Calculated properties

- dissociation of adsorbed Ir(cyclo[CCH2CH2CHCHCH2CH2CH]) into Ir* and cyclo[CCH2CH2CHCHCH2CH2CH]* on Ir(111): rev-vdW-DF2 (remark: the barrier may be too low, as DFT didn't follow the whole path; a much lower path may exist; DFT didn't follow the whole path) iridium-carbon distance in the activated complex (bond being broken) 2.68 Å, absolute value of the transition-state imaginary frequency, frozen slab 52 cm-1, net Bader charge of the adsorbate at the transition state -0.16 e, ZPE correction to Ea,fwd -0.10 eV